{"compound": "Ag3CuIn8", "space_group": "C222, #21", "method": "PET-MAD-S 1.6 (machine-learned potential)", "isotropic shear modulus μ (Hill approximation) [GPa]": 14.05, "E_VRH [GPa]": 39.02, "Poisson's ratio (Voigt–Reuss–Hill average)": 0.389, "longitudinal sound speed in the polycrystalline material [km/s]": 3.053, "polycrystalline transverse sound velocity [km/s]": 1.300, "Debye temperature from elastic constants [K]": 156.8}
{"compound": "InPt2", "space_group": "Fd-3m, #227", "method": "PET-OMAD-S (machine-learned potential)", "lowest q = 0 optical phonon frequency ν_opt (minus sign if imaginary) [1/cm]": -88.90}
{"compound": "high quartz (SiO2)", "system": "-2.25% strain along the [0001] axis, no transverse cell relaxation", "method": "PBE", "uniaxial stress (tension positive) [GPa]": -4.381}
{"compound": "GaN", "system": "+1% axial strain in the [0001] direction", "method": "PET-OMAD-S (machine-learned potential)", "strain energy [meV per atom]": 1.199, "uniaxial stress (tension positive) [GPa]": 3.319}
{"compound": "Nb7Pt6", "space_group": "R-3m, #166", "system": "at the lattice parameters of Nb7Ni6", "method": "PBEsol", "mean density of states in a window of roughly ±0.4 eV centred on E_F [states/eV per atom]": 0.660}
{"compound": "Fe3NiB4", "space_group": "Cm, #8", "system": "+1% axial strain in the [100] direction", "method": "PBE", "magnetic moment per atom [Bohr magnetons per atom]": 0.21}
{"compound": "Cs2PbGeI6", "space_group": "Fm-3m, #225", "system": "+3% biaxial strain parallel to (001)", "method": "PBE", "hole effective mass m_h* harmonically averaged over directions [mₑ]": 0.098}
{"compound": "MgCuOS", "space_group": "Pmmm, #47", "method": "MACE-MPA-0 (machine-learned potential)", "lowest q = 0 optical phonon frequency ν_opt (minus sign if imaginary) [1/cm]": -312.6}